Calculated properties

Within SCAN, GeO₄Sn₂Zn (space group Cm, monoclinic) (at 8 GPa) (remark: doubtful) is found to have a hole effective mass (harmonic mean over directions) of 1.713 m₀.